Simulation summary

Compound; Symmetry; Case; Functional; Result
CsPt2Zn2; I4/mmm; -; r2SCAN+rVV10; "elastic shear modulus 28 GPa; elastic modulus (E) 75 GPa"
MoGeSi; P4/nmm; -; rev-vdW-DF2; net magnetization 0.00 Bohr magnetons per atom
RbBaSnNbO₆; F4̄3m; -; r2SCAN; heat of formation -2.59 eV per atom
LiIrIn₂; Fm3̄m; (210) facet; r2SCAN+rVV10; E_surf 1.31 J m-2
Ag₂Zr(SeO₃)₂F₂; Cmce; -; HSE06; net magnetization 0.00 Bohr magnetons per atom
SbSe₂; C2/m; -; optB86b-vdW; "area-weighted mean surface energy from the Wulff construction 0.36 J m-2; fraction of the Wulff shape covered by the predominant {hkl} family 35 %; flatness of the equilibrium crystal shape 1.48; elongation ratio of the Wulff shape 1.28; Wulff shape sphericity Ψ 0.88; E_form (5 nm NP) -0.129 eV per atom"
KCu3Zr2O6; C2/m; -; HSEsol; cell volume per atom 14.4 Å^3/atom
β-K2SO4-type Ba₂SiO₄; -; (010) facet; r2SCAN; E_surf 0.81 J m-2
PbAlSbO₆; P312; -; r2SCAN+rVV10; "elastic shear modulus 37 GPa; elastic modulus (E) 94 GPa"
Ba2In2Se5; Pbca; -; r2SCAN+rVV10; "theoretical density 5.40 g/cm3; energy above the lowest-energy combination of other phases -13 meV per atom; cohesive energy 4.10 eV per atom"
Ba₂La₂GeS₃; Pmma; -; PBEsol; heat of formation -1.79 eV per atom
Sn4Te3S; R3m; -; r2SCAN+rVV10; flatness of the equilibrium crystal shape 1
Ti₁₀Cd₂PbB₁₆; P3m1; -; PBEsol; net magnetization 0.00 Bohr magnetons per atom
Mg₃₁Zn₈RuO₄₀; P4/mmm; -; HSE06; calculated band gap 2.75 eV
La₄Ir₂Se; R3̄m; -; optB86b-vdW; cell volume per atom 29.6 Å^3/atom
Ti2GeO6; Ibam; -; r2SCAN; net magnetization 0.00 Bohr magnetons per atom